First-principles data

We ran r2SCAN on Nb₂Ni₃Pt₄ (C2/m, monoclinic) and found that its permittivity at 633 nm (ε1) is 8.6 and its permittivity at 633 nm (ε2) is 32. We ran r2SCAN on Zr₂Ru₁₂Si₇ (P6̄, hexagonal) and found that its permittivity at 633 nm (ε1) is 3.8 and its permittivity at 633 nm (ε2) is 24. We ran r2SCAN on Ba₃Mg₄Ag₂ (C2/m, monoclinic) and found that its permittivity at 633 nm (ε1) is -9.9 and its permittivity at 633 nm (ε2) is 11. When BaMg₂InSn (P4/nmm, tetragonal) is calculated with r2SCAN, the permittivity at 633 nm (ε1) is 9.5 and the permittivity at 633 nm (ε2) is 16.